Simulation summary

crystal  space group  functional  net magnetic moment [μB per atom]
L12 Fe3Ga  #221  PBEsol  1.71